DFT-r2SCAN gives K<sub>8</sub>Tl<sub>3</sub>Ta<sub>2</sub>O<sub>6</sub>F<sub>9</sub> (No. 107) a calculated density of 5.09 g cm⁻³ and a cohesion energy of 4.60 eV/atom.

DFT-r2SCAN predicts that β-mercury tetraborate has a calculated density of 6.01 g cm⁻³, an energy relative to competing phases of 34 meV per atom and a cohesion energy of 5.95 eV/atom.

DFT-r2SCAN predicts that orthorhombic calcium hafnate (No. 62) (spin polarization neglected) has a calculated density of 6.98 g cm⁻³ and a cohesion energy of 7.05 eV/atom.

DFT-r2SCAN predicts that Ni<sub>24</sub>Zn<sub>8</sub>N<sub>7</sub> (No. 221) has a calculated density of 8.30 g cm⁻³, an energy relative to competing phases of 12 meV per atom, a cohesion energy of 4.19 eV/atom and a N(E<sub>F</sub>) of 0.78 per eV per atom.